Simulation summary

* anatase-phase TiO₂ in which silicon replaces 1 of the titanium atoms in 8 formula units, film orientation: (001), biaxial strain: 0%, space group: P-42m, axes: ideal anatase cell with a ≤ b: LDA (remark: the same calculation in PBEsol on the r2SCAN+rVV10 structure missed its lab check) optical dielectric constant along the a axis 6.42, ε∞ along b 6.42, ε∞ along c 6.03
* bare TiN(100), surface Ti atom (bonded to 5 N, and to 2 N of the adsorbate; 0.2 Å above the adsorbate-free surface's top heavy atom) beside intact adsorbed N2O, coverage 0.86 per nm²: r²SCAN ΔSCF on r²SCAN+rVV10 geometries (remark: its lab check passed, but had no case like this; its calibration, in a metal, may not carry over; at best metastable, as a reacted form is lower) BE(Ti 2p3/2) relative to the Fermi edge with single-line experimental calibration 455.08 eV
* amorphous In-Ga-Zn oxide (In:Ga:Zn = 4:1:1), O atom (neighbours Ga at 1.83 Å (which has 4 O), In at 2.10 Å (3 O), In at 2.32 Å (5 O); 3.21 Å from the defect) at an O vacancy (charge +1; the missing O was bonded to 2 In and 1 Ga; nearest metals In at 1.5 Å, Ga at 2.6 Å, In at 2.7 Å, Zn at 3.2 Å and In at 4.7 Å): r2SCAN (remark: a learned potential made the glass; this form is never the stable one in HSE06) s-orbital spin population in the atom's PAW sphere 0.005 electrons, atomic p spin population (PAW sphere) 0.056 electrons
* N dopant on the O site at the 180° (100) domain wall in orthorhombic Pca2_1 ZrO₂, with the tetragonal pattern reversed and the polar layers in register, charge -1, defect at (0.25, 0.75, 0.25) of the non-polar parent's cell, 3-fold O site, one defect per 51 Å² of wall: PBEsol on r²SCAN+rVV10 geometries (remark: not checked against measurements; uncorrected for its images' field, which can attract the wall) energy difference between the two domains (absolute value) 0.000 eV
* the reaction SiHN(CH3)2* → N(CH3)2* + SiH* on Si-terminated NbSi2(10-12): RPBE//rev-vdW-DF2 (remark: not checked against measurements) surface reaction energy ΔE, each adsorbate in its own cell -0.39 eV
* the reaction CH2CHCO* → CHCHCO* + H* on Ru(0001): optB88-vdW//rev-vdW-DF2 (remark: the same calculation in rev-vdW-DF2 missed its lab check) energy barrier for the surface reaction from the adsorbed initial state 0.24 eV
* Ir (Fm-3m), Be on Ir's site: LAK + defect scattering theory (remark: spin-orbit coupling would change it) dilute-limit defect resistivity per at.% 4.12 μΩ cm per at.%
* ferroelectric o-phase (Pca21) Hf₀.₅Zr₀.₅O₂ (001) layer between two grounded W (110) contacts, 8 cation planes thick, ordered alloy, bcc W strained to fit the film, abrupt single-domain model, polarization counted from cubic fluorite, with 1 O added for each outermost cation at its top interface, polarized away from the top interface: HSE06 band edges on the r²SCAN+rVV10 line-up (remark: this method missed its lab check) electron Schottky barrier height with polarization pointing away from the interface 2.55 eV, electron Schottky barrier height with polarization pointing toward the interface 2.34 eV, hole barrier Φh at the interface with negative bound polarization charge 3.22 eV, EF − EV at the interface that the polarisation points towards 3.43 eV
* homonuclear pair of neutral chromium atoms in isolation, lowest state found, referenced to the free atoms: scalar-relativistic MP2 (remark: not checked against measurements; far from CCSD(T), as second order isn't enough) energy relative to the separated atoms at R = 1 Å 41.01 eV, energy relative to the separated atoms at R = 1.1 Å 16.38 eV, energy relative to the separated atoms at R = 1.5 Å 3.110 eV, energy relative to the separated atoms at R = 1.6 Å 2.435 eV, energy relative to the separated atoms at R = 1.8 Å 1.187 eV
* amorphous Ta2O5 with 4.7 OH per nm², reaction O-Hf(NEtMe)3* + H2O → O-Hf(NEtMe)2(OH)* + HNEtMe (co-reactant's ligand exchange; following O-H* + Hf(NEtMe)4 → O-Hf(NEtMe)3* + HNEtMe; the grafted Hf is bonded to one O and one OH of the surface), 1.27 nm² cell: transition-state theory on rev-vdW-DF2//r²SCAN+rVV10 (remark: r2SCAN+rVV10 missed its lab check on barriers; a barrierless path may exist; a higher saddle may lie on the way; one patch of a glass that a learned potential made) base-10 logarithm of the rate constant (s⁻¹) at 300 °C, with the adsorbed state as the initial state 6.0, base-10 logarithm of the rate constant (s⁻¹) at 400 °C, with the adsorbed state as the initial state 7.0
* amorphous SiO2 with 4.1 OH per nm², etch step (*O)3Si(OH) + FNO(g) → (*O)3SiF + OH(NO)(g) (FNO replacing OH), at a site where one Si atom starts bonded to O at 1.59, O at 1.61, O at 1.64, O at 1.65 Å, 1.45 nm² cell: r²SCAN+rVV10 (remark: this method missed its lab check on barriers; a lower path may exist; one patch of a glass that a learned potential made; one site of one small amorphous model; the saddle may be that of another motion; the surface is metastable, as it has a lower form) activation energy from the adsorbed state 0.66 eV, apparent activation barrier relative to the separated reactants 0.09 eV, reverse activation energy from the adsorbed products 0.79 eV, largest cumulative energy rise from any state to a later one on the reaction and desorption pathway 0.66 eV
* neutral Mo atom interacting with a neutral Cd atom in vacuum, lowest-energy state found, zero impact parameter, as a function of c.m. collision energy: scalar-relativistic ωB97M-V (remark: not checked against measurements) closest-approach distance at 1000 eV 0.697 Å, closest-approach distance at 3000 eV 0.4947 Å
* gas-phase dissociation W(O)Me2 → W(O)Me + CH3: CCSD(T)//ωB97X-D3(BJ) (remark: not checked against measurements; a ground state's spin is unsure) bond dissociation energy at 0 K 3.21 eV
* amorphous In-Ga-Zn oxide (In:Ga:Zn = 1:1:4), O atom (bonded to 2 In and 1 Zn; 3.76 Å from the defect) at interstitial H (charge -1; as a hydroxyl; nearest metals Zn at 2.2 Å, Zn at 2.3 Å, In at 2.5 Å, Zn at 2.7 Å and Zn at 2.9 Å): HSE06 on r²SCAN geometries (remark: such values missed their lab check; a learned potential made the glass; metals trap two of the electrons, and in HSE06 such forms are almost never as stable as charge +1; includes a lasting rearrangement of the glass) ¹⁷O NMR quadrupolar coupling parameter C_Q 4.72 MHz
* SiH₂(CH₃)₂ adsorbed on the Cu (111) facet: rev-vdW-DF2 (remark: this method missed its lab check on binding energies) ΔG_ads (harmonic approximation, 200 °C, 10 Pa) 0.64 eV, ΔG_ads (harmonic approximation, 300 °C, 10 Pa) 0.87 eV, ΔG_ads (harmonic approximation, 400 °C, 10 Pa) 1.10 eV
* AlH(CH₃)₂* → AlH(CH₃)* + CH₃* on Al-terminated RuAl(100): RPBE//rev-vdW-DF2 (remark: the saddle has no imaginary mode on a rigid slab) energy barrier for the surface reaction from the adsorbed initial state 0.69 eV, transition-state energy referenced to the vapor-phase reactant -0.59 eV